{"formula": "cation-terminated In0.5Ga0.5As(001)/Al2O3 heterostructure", "case": "Ga dangling bond (backed by two As and one O) with Si in place of the Ga (charge +1; spin moment 1 μB; 0.5 Å into the In0.5Ga0.5As from the interface; nearest its centre are Si at 0.0 Å, O at 1.6 Å and As at 2.4 Å) in a stack", "xc": "PBEsol on HSE06 geometries", "remark": "atoms' shifts narrowly missed their lab check; one small model of the interface; the alloy is an ordered stand-in; the defect has rebonded away from its first site", "initial-state O 1s XPS shift produced by the defect at a single atomic site 1.6 Å from its center [eV]": 0.93, "initial-state As 3d XPS shift produced by the defect at a single atomic site 2.4 Å from its center [eV]": 0.47, "initial-state As 3d XPS shift produced by the defect at a single atomic site 2.5 Å from its center [eV]": 0.52, "initial-state Al 2p XPS shift produced by the defect at a single atomic site 3.1 Å from its center [eV]": 0.49, "initial-state O 1s XPS shift produced by the defect at a single atomic site 3.5 Å from its center [eV]": 0.25, "initial-state In 3d XPS shift produced by the defect at a single atomic site 3.8 Å from its center [eV]": 0.46}